Computed values

r²SCAN gives rhombohedral V5B12(01-18) surface (R-3m) a specific surface energy of 3.25 J/m2.

r²SCAN predicts that Ba2Nb7O10 (I4/mmm) has an enthalpy of formation of -2.55 eV/atom.

r²SCAN predicts that tetragonal RaBa12O20 (I4/mmm) has a net spin moment of 0.00 μB/atom.

r²SCAN predicts that trigonal Sn2Hf4NaB6 (P-3m1) has an average volume per atom of 13.9 Å3/atom.

PBEsol, at the ground state's structure gives tetragonal LuBa2Si2O2Se4F3 (P4/mmm) a Ce(III) 5d level depth below E_C (est.) of 0.79 eV.

r2SCAN+U gives brannerite-type V2MnO6 (C2/m) a rigidity modulus of 47 GPa and a modulus of elasticity of 117 GPa.

r²SCAN gives NaCl-type LaO a ρ_calc of 7.54 g/cm3, a formation energy ΔE_cp relative to the most competing phases of 13 meV atom⁻¹, a cohesion energy of 6.44 eV/atom and a Fermi-level density of states of 0.52 per eV per atom.

GGA-PBEsol gives hexagonal Re3HfN6 (P63/mcm) (face: (0 0 1), rich: N) a surface formation energy of the most stable termination of the (001) facet at the upper limit of the nitrogen chemical potential of 0.80 J/m2 and a work function of the most stable (001) termination in the N-rich limit of 7.35 eV.

SCAN gives Nd4SnBiON (Pmn21) (remark: 4f moments left out) a net spin moment of 0.00 μB/atom.

r2SCANh gives cubic Zr2SiN4 (Fd-3m) an average volume per atom of 11.7 Å3/atom.

r²SCAN gives cubic NiFeP6 (Pn-3) a rigidity modulus of 122 GPa and a modulus of elasticity of 288 GPa.

r²SCAN gives the (11-20) surface of InAlO3 (R3m) a specific surface energy of 1.45 J/m2.

BEEF-vdW predicts that hexagonal CuNiCa2As2 (P-6m2) has an enthalpy of formation of -0.80 eV/atom.

r²SCAN gives zircon-type ScVO4 (I41/amd) an enthalpy of formation of -3.15 eV/atom.

r²SCAN gives Ti7GeO16 (Cm) an enthalpy of formation of -3.12 eV/atom.

r²SCAN gives FeNbSb half-Heusler a net spin moment of 0.00 μB/atom.

r²SCAN predicts that YPd5Hg4 (Cmmm) has a net spin moment of 0.00 μB/atom.

r²SCAN predicts that trigonal SnCsIO6 (P312) has an ε_elec from r2SCAN of 2.82.

GGA-PBEsol predicts that NaCu6Rh9O18 (P31m) (compare: mixture) has a PBEsol equilibrium volume of 12.09 Å3/atom, an energy of formation ΔE_f (GGA-PBEsol) of -0.736 eV/atom and a maximum local magnetic moment (PBEsol) of 0.12 μB.

HSE predicts that wurtzite AlAs has a N_v*K* for holes (HSE06) of 0.8, a smallest eigenvalue of the HSE06 hole effective mass tensor of 0.55 m_0, a largest principal hole effective mass (HSE06) of 1.03 m_0, a minimum same-k energy spacing between the topmost valence band and the next near the valence band maximum in HSE06 of 0.06 eV, an assured hole Fermi surface complexity factor (HSE06) of 0.8 and an assured valence-band density of states effective mass at the HSE06 level of 0.57 m_0.

the study of adsorption in HSE06+D4 (starting from r2SCAN's structures) gives alpha-Li2Te2O5(100) surface (slab: large) an E_ads of OH (HSE06+D4) of 1.91 eV.

HSEsol predicts that orthorhombic GaSc17Te9S18 (Imm2) has an enthalpy of formation of -1.82 eV/atom.

B3LYP gives triclinic Sn16PtCa15O48 (P1) an enthalpy of formation of -2.28 eV/atom.

r²SCAN gives orthorhombic HgAgPd4Y (Cmmm) an enthalpy of formation of -0.55 eV/atom.